Q: What does GGA-PBEsol give for the IrPdSi2(010) surface (space group P21/m) (t_film = 8.8 Å)?
A: The E_vac − E_F is 4.85 eV.

Q: What does HSE give for Cd4GaP7 (space group P1) (middle pair)?
A: The lattice parameter a is 7.559 Å, the b-axis lattice constant is 7.562 Å, the unit-cell edge length c is 10.11 Å and the d_min(Ga–Ga) is 3.398 Å.

Task: estimate the TPSSh result for calcium orthostannate (space group Imma).
Answer: calculated largest eigenvalue gap in the neighborhood of the Fermi level 3.315 eV and calculated gap between the highest occupied and lowest unoccupied levels 3.315 eV
In the lab, Ca2SnO4 (Pbam) shows a band gap of 5.05 eV.

Task: estimate the r²SCAN result for B6Sb (space group R-3m) (remark: doubtful: it includes the strain energy of another functional's geometry).
Answer: heat of formation 0.00 eV atom⁻¹

Task: estimate the LDA result for a Hg atom occupying an Al lattice site (Hg_Al) (site 1 of 2) in Ga3Al2N4P (space group Cm) (on 1 of 6 sublattice sites) (remark: doubtful: it includes the strain energy of another functional's geometry).
Answer: substitution energy E_sub 4.65 eV

Task: estimate the r2SCAN+D3(BJ) result for an isolated sheet of YAsS4 (space group P-1) (1 monolayer).
Answer: electron affinity (EA) 4.87 eV

Q: What does HSE give for Hf2Nb16C15 (space group P1) (dopants far apart)?
A: The DOS near E_F (about ±0.4 eV) is 0.257 states/eV per atom.

Task: estimate the BLYP result for La3Ga4 (space group Immm).
Answer: DOS near E_F (about ±0.4 eV) 0.921 states/eV per atom

Task: estimate the DD-r2SCANH result for a Ge atom occupying a Zn lattice site (Ge_Zn) in B1 zinc oxide (on 1 of 16 sublattice sites) (remark: doubtful).
Answer: calculated largest eigenvalue gap in the neighborhood of the Fermi level 1.583 eV
In the lab, undoped ZnO (phase not stated) shows a band gap of 3.35 eV (bulk literature value).

Q: What does GGA-PBEsol give for Sb substituting for Bi in BaAgBi (space group P63/mmc) (1 in 8)?
A: The calculated gap between the highest occupied and lowest unoccupied levels is 0.000 eV.

Task: estimate the vdW-DF2 result for Ba3Cu4Sb4 (space group P-1).
Answer: DOS near E_F (about ±0.4 eV) 0.257 states/eV per atom

Q: What does MACE-MPA-0 (machine-learned potential) give for Ca7Pd2Au2 (space group Imm2)?
A: The lowest zone-center optical phonon frequency (negative if imaginary) is 41.49 cm-1.

Q: What does HSE give for a thin (0001)-oriented layer of Mn2Ga2Si (approximately 10 Å thick, indexed in the ordered unit cell, with Al on the outermost Ga sites)?
A: The net magnetization is 1.01 Bohr magnetons per atom.

Q: What does TPSS give for the Li5CuO4(100) surface (space group C2/m) (t_film = 8.9 Å) (remark: doubtful: it includes the strain energy of another functional's geometry)?
A: The surface formation energy is 1.48 J m⁻².

Q: What does LDA give for a Sb atom occupying a Ge lattice site (Sb_Ge) in Sc3GeTe2 (space group C2/c) (on 1 of 6 sublattice sites) (remark: doubtful: it includes the strain energy of another functional's geometry)?
A: The substitution energy E_sub is -0.10 eV.

Q: What does HSE give for a thin (010)-oriented layer of TiV6Mo5 (slab thickness ca. 13 Å, Miller indices {110} referred to the underlying cubic lattice)?
A: The E_vac − E_F is 4.81 eV.

Task: estimate the HSE03 result for the (110) surface of MgMo4Ir5 (space group P4/mmm) (5.9 Å film) (remark: doubtful: it includes the strain energy of another functional's geometry).
Answer: surface formation energy 3.18 J m⁻²

Q: What does HSE12s give for a thin (11-20)-oriented layer of KNaGe2As2 (with a thickness of about 8 Å)?
A: The calculated band gap is 0.86 eV.

Q: What does PET-OMat-S (machine-learned potential) give for the (100) surface of Fe2TlSe2 (space group I4/mmm) (7.2 Å film)?
A: The surface formation energy is 0.46 J m⁻².

Q: What does r²SCAN give for a neutral H interstitial in Sc6Cu2O (space group P21/c) (36-atom cell, from the pure elements)?
A: The ΔE_f is -0.61 eV.

Task: estimate the r2SCANh result for a neutral Te vacancy (site 2 of 5) in Hg6SeTe5 (space group Pm) (24-atom cell).
Answer: calculated largest eigenvalue gap in the neighborhood of the Fermi level 0.566 eV and calculated gap between the highest occupied and lowest unoccupied levels 0.566 eV

Q: What does PBEsol+D3(BJ) give for S substituting for Te in Cu2CdSnTe4 (space group I-42m) (6.25% S)?
A: The calculated largest eigenvalue gap in the neighborhood of the Fermi level is 0.320 eV and the calculated gap between the highest occupied and lowest unoccupied levels is 0.000 eV.

Q: What does GGA-PBEsol give for Zr3RuO (space group Cmcm)?
A: The volume per atom is 16.3 Å3/atom.

Task: estimate the r²SCAN result for Ti4SiC2Sb (space group P-6m2).
Answer: calculated band gap 0.00 eV

Task: estimate the PET-MAD-S 1.6 (machine-learned potential) result for Ta3Mo (space group C2/m).
Answer: volume per atom 17.5 Å3/atom

Q: What does PET-MAD-S 1.6 (machine-learned potential) give for the (010) surface of MgLa2Pt2Al3 (space group Cm) (6.5 Å film)?
A: The surface formation energy is 1.37 J m⁻².

Q: What does r²SCAN give for the Ta5W4Pt(110) surface (space group P4/mmm) (t_film = 4.6 Å)?
A: The DOS near E_F (about ±0.2 eV) is 1.065 states/eV per atom.

Q: What does HSE give for a neutral Ge vacancy in a sheet of GeS (32-atom cell)?
A: The calculated largest eigenvalue gap in the neighborhood of the Fermi level is 2.250 eV, the net spin magnetic moment per cell is 2 Bohr magnetons and the max. atomic spin moment m_s is 0.251 Bohr magnetons.

Q: What does SevenNet-l3i5 (machine-learned potential) give for an Au atom occupying a Si lattice site (Au_Si) in FeSi-type ruthenium monosilicide (on 1 of 16 sublattice sites)?
A: The substitution energy E_sub is 2.41 eV.

Q: What does LDA give for the La4InGa2(10-11) surface (space group R-3m) (t_film = 13.4 Å)?
A: The E_vac − E_F is 2.93 eV.

Task: estimate the r2SCAN+D4 result for Te substituting for As (site 3 of 3) in InGa5PAs5 (space group P2) (1 in 10) (remark: doubtful).
Answer: substitution energy E_sub 1.12 eV

Q: What does LDA give for the (100) surface of UCoP2 (space group P4/nmm) (7.3 Å film) (remark: doubtful: it includes the strain energy of another functional's geometry)?
A: The surface formation energy is 1.86 J m⁻².